A nitrogen–silicon defect pair (N(O)–Si(Al)) in rhombohedral LaAlO3 (charge +4, C1 symmetry, local vibrational mode: the 3rd highest of 5 found about its light atoms, shared by the defect's N and Si) was studied in r2SCAN (remark: its lab check passed, but had no case like this), where its harmonic vibrational frequency equals 1010 cm^-1, its harmonic LVM frequency ω with ³⁰Si instead of ²⁸Si as the defect Si atom equals 1000 cm^-1 and its harmonic vibrational frequency with the defect's ¹⁴N replaced by ¹⁵N equals 1000 cm^-1.
Within r²SCAN+rVV10, the band of the Si-O stretch of OH bonded to Si (mixed with the bend of OH bonded to Si; motion of the slab's own bonds; 5 modes per cell) at the reacting site before the step O-H* + Si(nPr)Cl3 → O-SiCl3* + C3H8 on α-cristobalite SiO2(101) with 4.9 single silanols per nm² (1.6 nm² cell) (remark: such values missed their lab check in r2SCAN+rVV10) is found to have a harmonic vibrational frequency (intensity-weighted average) of 915 cm^-1 and a ν̃_harm with H replaced by ²H of 873 cm^-1.
The band of the antisymmetric W-F stretch of F bonded to Ru and W (the higher in wavenumber of 2 such; one mode per cell) at the reacting site after the step WF6 → WF5* + F* on bare Ru(0001) surface (lateral cell size 1.0 nm²) was studied in r²SCAN+rVV10 (remark: such values missed their lab check in r2SCAN+rVV10; the product may have lower forms), where its harmonic frequency equals 483 cm^-1.
Within rev-vdW-DF2, the band of the antisymmetric deformation of CH3 bonded to C (6 modes per cell) at the reacting site before the step O-H* + O-SiH2(NHtBu)* → (O)2SiH2* + tBuNH2 (earlier: SiH2(NHtBu)2 binds at O-H and loses NHtBu as tBuNH2) on amorphous InGaZnO4 slab bearing 6.9 OH per square nanometer of surface (lateral cell size 1.2 nm²) (remark: such values missed their lab check in r2SCAN+rVV10; one small patch, and a learned potential made the glass) is found to have a harmonic vibrational frequency (intensity-weighted average) of 1448 cm^-1.
Within r2SCAN, a phosphorus–oxygen defect pair (P(Ge)–O(i)) in zinc-blende Si0.5Ge0.5 (an ordered alloy, charge -1, C2v symmetry, local vibrational mode: the 6th highest of 8, in a phonon gap) (remark: its lab check passed, but had no case like this) is found to have a harmonic vibrational frequency of 320 cm^-1 and a ¹⁸O-labelled mode wavenumber in the harmonic approximation (label replacing the ¹⁶O of the defect) of 317 cm^-1.
Within r2SCAN, a nitrogen–vacancy defect pair (N(Te)–V(Te)) in zinc-blende ZnTe (charge +1, Cs symmetry, local vibrational mode: the highest of 6 found about its light atoms, mainly a stretch of Zn-N) (remark: the structure may be metastable in r2SCAN; further local modes may be missing) is found to have a harmonic vibrational frequency of 573 cm^-1, a harmonic frequency calculated in the 64-atom host supercell with one k-point of 574 cm^-1 and a harmonic vibrational frequency with the defect's ¹⁴N replaced by ¹⁵N of 555 cm^-1.
Within r2SCAN, C on S's site next to W on Mo's site in 2H-MoS2 (P63/mmc) (2H polytype, at the measured lattice, charge -1, Cs symmetry, local vibrational mode: the highest of 3, mainly a stretch of W-C) is found to have a harmonic vibrational frequency of 623 cm^-1 and a harmonic wavenumber ν̃ with the defect's carbon-12 atom replaced by carbon-13 of 600 cm^-1.
Within r²SCAN+rVV10, a gain peak (mostly the twist of NH2 bonded to two Si) in the infrared difference spectrum (after less before, reacting groups only, field normal to the surface, 20 cm-1 line width) of the step N-MoF5* + N2H4 → N-MoF4(NHNH2)* + HF (earlier: MoF6 binds at N-H and loses F as HF; one surface proton had also moved) on β-Si3N4(0001) with 6.0 NH2 and 6.0 NH per nm² (1.5 nm² cell) (remark: such values missed their lab check in r2SCAN+rVV10; the product may have lower forms) is found to have a harmonic frequency of 1132 cm^-1.
The band of the skeletal bend at C bonded to Mo and O (mixed with the skeletal bend at Mo bonded to five C and four Cu; the 2nd highest in wavenumber of 3 such; 4 modes per cell) at the reacting site after the step Mo(CO)6 → Mo(CO)5* + CO* on bare Cu(111) surface (lateral cell size 0.9 nm²) was studied in rev-vdW-DF2 (remark: such values missed their lab check in r2SCAN+rVV10; the product may have lower forms), where its harmonic vibrational frequency (intensity-weighted average) equals 465 cm^-1.
Within HSE06 at r²SCAN's lattice, a nitrogen–vacancy defect pair (N(O)–V(In)) in bixbyite In2O3 (Ia-3, #206) (charge 0, C1 symmetry, local vibrational mode: the 2nd highest of 2, in a phonon gap) (remark: its lab check passed, but had no case like this; may lie within the host's longitudinal optical band) is found to have a harmonic vibrational frequency of 263 cm^-1.
A gain peak (mostly the scissor of CH2 bonded to C and N) in the infrared difference spectrum (after less before, reacting groups only, field normal to the surface, 20 cm-1 line width) of the step N-H* + Hf(NEtMe)4 → N-Hf(NEtMe)3* + HNEtMe on silicon (100)-(2×1) surface with one NH2 group and one hydrogen atom per dimer and the groups lined up on one side of the row (lateral cell size 1.2 nm²) was studied in r²SCAN+rVV10 (remark: the product may have lower forms), where its harmonic frequency equals 1465 cm^-1.
Within r2SCAN, a carbon–gallium defect pair (C(O)–Ga(Zr)) in monoclinic ZrO2 (P21/c, #14) (charge +2, at a 3-fold site of O, C1 symmetry, local vibrational mode: the highest of 2) (remark: its lab check passed, but had no case like this) is found to have a harmonic vibrational frequency of 1206 cm^-1, a harmonic wavenumber ν̃ with the defect's carbon-12 atom replaced by carbon-13 of 1177 cm^-1 and a ¹⁸O-labelled mode wavenumber in the harmonic approximation (label replacing one ¹⁶O at 1.34 Å from the C of the defect) of 1193 cm^-1.